With PET-MAD, we obtain for the chalcopyrite MgGeAs2 (110) surface an adsorption energy of whole H2S by a learned potential, which relaxed the structures of -0.98 eV.